Pd3Pt2CoMn2 in Amm2, at a pressure of 10 GPa | r²SCAN | magnetic moment 1.40 μB per atom
InPdU in P-62m | BEEF-vdW | magnetic moment 0.85 μB per atom; vs expt.: saturation moment per atom 0.05 μB (Fe2P type, polycrystal, 4.2 K, spontaneous moment)